Within PBEsol, SrHfBi2Sb2 (space group Aem2) is found to have a longest distance from Sr to its first shell of neighbours of 3.615 Å.